DFT results

Q: What does r2SCAN+rVV10 give for MnCuGa (space group P6$_3$/mmc, #194)?
A: The shear modulus μ is 70 GPa and the elastic modulus is 176 GPa.

Q: What does r2SCAN with independent particles and HSE06's gap, where absorption reaches 1 per μm give for CuSbS$_2$ (space group Pnma, #62) (remark: by direct transitions alone, 0.23 eV above the indirect gap)?
A: The absorption onset (α = 1 μm⁻¹) is 1.95 eV.